Compound	Space group	Theory	DOS near EF (about ±0.2 eV) [states/eV per atom]
HfSnSe4	Cmmm	PBEsol	0.185